Computed values

Q: What does ωB97X-D3(BJ) give for gaseous NbFCl3 (name: trichlorofluoroniobium)?
A: The zero-point energy is 0.158 eV, the harmonic wavenumber of the lowest-frequency vibration is 72 1/cm and the highest vibrational frequency in the harmonic approximation is 704 1/cm.

Q: What does transition-state theory on RPBE//r²SCAN+rVV10 give for the reaction SiHCl3(g) + H* → SiHCl2* + HCl(g) (exchange with a surface group; the two bonds swap partners) at a surface Si atom that is rebonded to a step on H-covered Si(001)-2×1 with rebonded SB steps (4.73 nm² cell) (remark: not checked against measurements)?
A: The log10 of the rate in s⁻¹ per unoccupied site for gas-phase reactant at 1 Torr crossing the barrier at 400 °C is -16.7, the log10 of the rate in s⁻¹ per unoccupied site for gas-phase reactant at 1 Torr crossing the barrier at 600 °C is -12.3, the log10 of the rate in s⁻¹ per unoccupied site for gas-phase reactant at 1 Torr crossing the barrier at 800 °C is -9.4 and the log10 of the rate in s⁻¹ per unoccupied site for gas-phase reactant at 1 Torr crossing the barrier at 1000 °C is -7.5.